diamond-cubic Ge in Fd-3m, Al on Ge's site next to interstitial F, at the measured lattice, charge 0, C1 but nearly Cs symmetry by RPBE (remark: the cell may be too small) → Al–F bond length at the defect (64-site supercell, single k-point) 1.774 angstrom